First-principles data

| crystal | space group | system | method | remark | A_iso(⁶¹Ni) [MHz] |
|---|---|---|---|---|---|
| bixbyite In2O3 | Ia-3 | Ni on In's site, charge 0, spin 1/2, on the In site with 6 O at a mean 2.18 Å, about Ci symmetry, nucleus: Ni with 6 O at 1.96 to 2.18 Å, part of the defect and with the most spin | r2SCAN on HSE06 geometries | transition-metal guests' couplings missed their lab check; much of the isotropic part may be the PAW potential's error; the orbital term is left out, and may be large | 35.0 |
| 4H-SiC | - | nickel substitutional on silicon, 4H polytype, charge -1, spin 3/2, on the hexagonal site of Si, about C3v symmetry, nucleus: Ni with 4 C at 1.97 to 1.99 Å, part of the defect and with the most spin | HSE06 | transition-metal guests' couplings missed their lab check; much of the isotropic part may be the PAW potential's error; the orbital term is left out, and may be large | 39.0 |
| wurtzite GaN | P6_3mc | nickel interstitial, charge +2, spin 1, about C3v symmetry, nucleus: Ni with 6 N at 2.08 to 2.33 Å and 6 Ga at 2.29 to 2.63 Å, part of the defect and with the most spin | PBEsol on HSE06 geometries | transition-metal guests' couplings missed their lab check; much of the isotropic part may be the PAW potential's error; the orbital term is left out, and may be large | 45.4 |
| m-HfO2 | - | nickel substitutional on hafnium, charge +2, spin 1, about C1 symmetry, nucleus: Ni with 6 O at 1.84 to 2.01 Å, part of the defect, 1.94 Å from the atom with the most spin | DD-PBE0 on HSE06 geometries | transition-metal guests' couplings missed their lab check; a lower, rearranged state exists; much of the isotropic part may be the PAW potential's error; the orbital term is left out, and may be large | 8.45 |